* anatase TiO2, (001) in-plane biaxial strain of -2%: GFN1-xTB (tight binding) calculated energy gap 1.77 eV; vs lab value: unstrained TiO2 (anatase, I41/amd): band gap = 3.2 eV (bulk)
* Cu6TeSe5 (P3m1), +2% biaxial strain in the (0001) plane: PBE mean atomic volume 21.7 Å^3/atom